Calculated properties

Compound  Symmetry  Theory  Remark  Enthalpy of mixing ΔH$_{mix}$ from the R3m end members KNbO$_{3}$ and CsNbO$_{3}$ [meV atom⁻¹]
CsK$_{2}$Nb$_{3}$O$_{9}$  P3m1, #156  PET-OMat-S (machine-learned potential)  doubtful: the cell and its end members may not have kept one structure  15.68
Cs2KNb3O9  P3m1  DFT (r2SCAN)  doubtful: the cell and its end members may not have kept one structure  20.38